DFT results

| Formula | Symmetry | System | Functional | Result |
|---|---|---|---|---|
| RhCu$_2$Al | I4/mmm | - | HSE | formation enthalpy -0.42 eV per atom |
| ordered Ga$_{0.4}$Al$_{0.6}$N | I4/mmm | pressure: 6 GPa | r²SCAN | ΔV/V -2.140 % |